Within r²SCAN, the (131) face of HfGaGe in Cmcm is found to have a work function of 4.04 eV.
The (013) surface of Th2S3-type Ti2O3 in Pnma was studied in r²SCAN, where its work function equals 3.22 eV. As measured, Ti2O3 (R-3c) has a work function of 3.9 eV (single crystal, (10-12) face, UHV cleaved).
Within r²SCAN, the (001) face of Hf2Zr2C3 in C2/c is found to have a work function of 3.41 eV.
Within r²SCAN+rVV10, the (010) surface of CaNiIn2 in Cmcm (no spin) is found to have a work function of 2.84 eV.
Within r²SCAN, the (111) face of η-AuSn4 in Ccce is found to have a work function of 4.22 eV.
The (30-31) surface of D019 Ti3In in P63/mmc was studied in PBEsol, where its work function equals 4.21 eV.
The (111) surface of CoOs3 in Pm-3m (no spin) was studied in r²SCAN, where its work function equals 5.27 eV.
The (10-10) face of Ti2GaN MAX phase was studied in r²SCAN, where its work function equals 3.88 eV.
The (11-20) face of Bi6NbO12 in R-3 was studied in r²SCAN, where its work function equals 5.24 eV.
The (112) surface of BaPdCd2 in Cmcm was studied in r²SCAN, where its work function equals 2.90 eV.
The (100) face of KBaCu2Te4 in I4mm was studied in r²SCAN+rVV10, where its work function equals 4.15 eV.
The (3-1-21) face of Chevrel-phase Mo3S4 was studied in r²SCAN, where its work function equals 5.43 eV.
Within r²SCAN, the (0001) face of Hf4GaN2 in P63/mmc is found to have a work function of 4.64 eV.
Within r²SCAN, the (021) face of Ti4Ir3 in P-1 is found to have a work function of 4.35 eV.
Within r²SCAN, the (100) face of Co8Ge in I4/mmm is found to have a work function of 4.67 eV.
The (01-15) surface of Hf2AuAl3 in R-3m was studied in r²SCAN+rVV10, where its work function equals 4.19 eV.
The (332) surface of Mo2Be in I4/mcm was studied in r²SCAN, where its work function equals 4.33 eV.
Within r²SCAN, the (010) face of Na2Pt3Al9 in Cmcm is found to have a work function of 3.50 eV.
Within r²SCAN, the (11-20) surface of LuNi5 in P6/mmm is found to have a work function of 4.23 eV.
The (101) face of Sc2Ti2N3 in C2/m was studied in r²SCAN, where its work function equals 2.76 eV.
The (0001) face of Hf3Al4C6 in R-3m was studied in r²SCAN, where its work function equals 4.15 eV.
The (001) face of LaMg2Ga4 in Immm was studied in r²SCAN, where its work function equals 3.81 eV.
The (310) face of LiZr2S4 in Fd-3m was studied in r²SCAN+rVV10, where its work function equals 4.42 eV.
Within r²SCAN, the (112) surface of Pt5B2 in C2/m is found to have a work function of 5.27 eV.